| Crystal | System | Functional | Remark | Eb(H) referenced to H interstitial 4.3 Å inside a-SiO2, bound > 0, EF = EV of a-Al2O3 [eV] |
|---|---|---|---|---|
| an O vacancy with added H near the interface of amorphous Al2O3 on amorphous SiO2 | 0.5 Å into the amorphous SiO2 from interface 1 | DFT-HSE06 | one site in one model; includes a wider rearrangement of the stack; the passivant doesn't stay bonded at the defect; an unsure charge correction; its depth differs with its charge; not checked against measurements | 0.19 |